dehydrated dioptase (CuSiO3)
functional: DFT (r2SCAN)
minimum Si–O interatomic distance: 1.62 angstrom
minimum Cu–O interatomic distance: 1.91 angstrom

BaMgB2O5 in No. 14, T/K = 300
functional: DFT (r2SCAN)
κ_L,a: 1.5 W m-1 K-1
lattice thermal conductivity κ_l in the b direction: 2.2 W m-1 K-1
lattice thermal conductivity along the c axis: 1.7 W m-1 K-1